| formula | case | method | remark | lg of the substrate-to-substrate uptake rate ratio, Mo(110) divided by SiOCH, T = 250 °C | lg of the substrate-to-substrate uptake rate ratio, Mo(110) divided by SiOCH, T = 400 °C | lg of the substrate-to-substrate uptake rate ratio, Mo(110) divided by SiOCH, T = 550 °C |
|---|---|---|---|---|---|---|
| bare Mo(110) vs. methylated amorphous SiO₂ standing in for SiOCH, σ(Si-CH₃) = 2.8 nm⁻², σ(OH) = 1.4 nm⁻² | initial uptake of MoCl5 with no inhibitor, precursor pressure at the surface 10 Pa | transition-state theory on r2SCAN+rVV10 (no better than guessing on published processes) | this method missed its lab check on sticking probabilities; first steps on ideal surfaces, not a film's selectivity; one patch of a glass that a learned potential made; the slab may have a lower form; this approach missed its lab check on selectivity; uptake on Mo(110) may be too high | 3.3 | 3.7 | 3.9 |